Computed values

Cu₂CdTiTe₄ [I4̄2m] | r2SCANh | theoretical band gap 1.06 eV
GaGe₂Si₄As [R3m] | hybrid DFT (HSE06) | theoretical band gap 1.06 eV
Te₉S [P3₁21] | hybrid DFT (HSE06) | theoretical band gap 1.06 eV
HgS [Pa3̄] | HSEsol | theoretical band gap 0.00 eV [experiment: HgS (red HgS, P3121): band gap = 2.1 eV]